First-principles data

HSE06 gives ZnAuLaAs2(11-20) (space group P3m1, no. 156) (4.3 Å thick film) (remark: doubtful: it includes the strain energy of another functional's geometry) a surface energy of 0.57 J/m². r2SCAN gives Cr2WMoN4 (space group P3m1) a density of states within about 0.4 eV of the Fermi level of 0.597 states/eV per atom. PBEsol predicts that the (100) surface of TiCo2Al (space group Imm2) (4.6 Å film) has a mean distance to the nearest neighbour of 2.411 Å, a distance between the film's outermost nuclei of 3.236 Å and a shortest distance between two atoms of 2.339 Å. r2SCAN+SOC predicts that PdNb8(0 0 1) (space group Fmmm, no. 69) (20.6 Å thick film) (remark: doubtful: it includes the strain energy of another functional's geometry) has a surface energy of 2.56 J/m². PBEsol+DMFT predicts that RuLi4H6 (space group R-3c, no. 167) has a largest lasting moment of a d shell in the paramagnet of 0.012 μB and a largest instantaneous moment of a d shell of 1.164 μB. HSE06 predicts that RuCs2F2I2Br2 (space group Fmmm, no. 69) has a volume of 37.2 Å³ per atom. HISS gives the (110) surface of Y3Ru2Zn (space group P4/mmm) (9.6 Å film) (remark: doubtful: it includes the strain energy of another functional's geometry) a surface energy of 1.54 J/m². Experiment gives MnS2 (hauserite, Pa-3) a formation enthalpy of -223.8 kJ/mol, or -0.7732 eV/atom (298.15 K). MS1 predicts that MnS2 (manganese disulphide) (space group P63mc, no. 186) (remark: doubtful: it includes the strain energy of another functional's geometry) has an energy of formation of -0.69 eV per atom.